First-principles data

When ZrS2 in P2_1/c, #14 is calculated with r2SCAN meta-GGA, the heat of formation is -1.77 eV per atom. When ZrS2 (hexagonal, P-3m1) is measured, the formation enthalpy is -577.4 kJ/mol, or -1.995 eV/atom (298 K).